Simulation summary

Ni2AuSn (Fm-3m) | PBE | calculated band gap 0.00 eV
GeS (R3m) | r²SCAN (remark: doubtful: it relaxed to a cell whose proportions differ from the given one's by over 8%) | calculated band gap 0.44 eV [experiment: GeS (phase not stated): band gap 1.65 eV (indirect, bulk)]